Calculated properties

Si$_3$P$_4$ in P6$_3$/m by DFT-PBE → lattice parameter along the a axis 9.799 angstrom, c 3.685 angstrom, ρ$_{calc}$ 2.256 g/cm³, mean nearest-neighbor separation 2.259 angstrom, minimum first-shell distance around P 2.254 angstrom, maximum distance from P to its first-shell neighbors 2.268 angstrom
Sn$_2$Cu$_3$Ag$_3$ in Pm, -1.6% [001] uniaxial strain by PET-OMat-S (machine-learned potential) → V/N 17.0 A^3/atom